First-principles data

At the RPBE//rev-vdW-DF2 level, the reaction Rh(hfac)(CO)2(g) + 1/4 CH3OH(g) → Rh(s) + Hhfac(g) + 9/4 CO(g) (Hhfac: hexafluoroacetylacetone (enol), hfac: hexafluoroacetylacetonate) (remark: this method missed its lab check, putting depositions too far uphill) shows an E$_{elec}$(products) − E$_{elec}$(reactants) of 1.59 eV, a Δ$_r$G at 200 °C, p$_i$ = 1 bar for every gas of 0.01 eV, a Δ$_r$G at 300 °C, p$_i$ = 1 bar for every gas of -0.28 eV and a Δ$_r$G at 400 °C, p$_i$ = 1 bar for every gas of -0.57 eV.

According to rev-vdW-DF2, the reaction 2/7 Mo5Si3(s) + Si2H6(g) → 10/7 MoSi2(s) + 3 H2(g) (remark: not checked against measurements) has an E$_{elec}$(products) − E$_{elec}$(reactants) of -1.66 eV, a Δ$_r$G at 200 °C, p$_i$ = 1 bar for every gas of -2.59 eV, a Δ$_r$G at 300 °C, p$_i$ = 1 bar for every gas of -2.76 eV and a Δ$_r$G at 400 °C, p$_i$ = 1 bar for every gas of -2.93 eV.